{"compound": "Ba3Np2PuO9 (barium neptunium plutonium oxide)", "space_group": "No. 164", "method": "r2SCAN+U", "abs(m_spin) on Np (SOC) [Bohr magnetons]": 2.44, "abs(m_spin) on Pu (SOC) [Bohr magnetons]": 3.36}
{"compound": "CmV(PO4)2", "space_group": "C2", "method": "r2SCAN+U", "size of the spin moment μS per curium atom with spin-orbit interaction included [Bohr magnetons]": 6.32, "abs(m_spin) on V (SOC) [Bohr magnetons]": 1.51}
{"compound": "Fe-Pd-Pt compound Fe6PdPt5", "space_group": "No. 71", "method": "DFT (r2SCAN)", "abs(m_spin) on Fe (SOC) [Bohr magnetons]": 3.27, "abs(m_spin) on Pd (SOC) [Bohr magnetons]": 0.35, "abs(m_spin) on Pt (SOC) [Bohr magnetons]": 0.41, "net spin moment μS from a spin-orbit calculation [μB per formula unit]": 21.23}
{"compound": "CoUSe3", "space_group": "Pnma", "method": "DFT (r2SCAN)", "abs(m_spin) on Co (SOC) [Bohr magnetons]": 1.20, "abs(m_spin) on U (SOC) [Bohr magnetons]": 1.81, "net spin moment μS from a spin-orbit calculation [μB per formula unit]": 2.90}
{"compound": "USnTe (uranium tin telluride)", "space_group": "No. 129", "method": "r2SCAN+rVV10", "abs(m_spin) on U (SOC) [Bohr magnetons]": 2.30}
{"compound": "FrMnBr3", "space_group": "P63/mmc", "method": "r2SCAN+U+rVV10", "abs(m_spin) on Mn (SOC) [Bohr magnetons]": 4.54}
{"compound": "HfMnGe (hafnium manganese germanide)", "space_group": "No. 129", "method": "DFT (r2SCAN)", "abs(m_spin) on Mn (SOC) [Bohr magnetons]": 3.39, "net spin moment μS from a spin-orbit calculation [μB per formula unit]": 3.21}
{"compound": "Li2AmSiO4", "space_group": "No. 121", "method": "DFT (r2SCAN)", "abs(m_spin) on Am (SOC) [Bohr magnetons]": 6.04, "net spin moment μS from a spin-orbit calculation [μB per formula unit]": 6.87}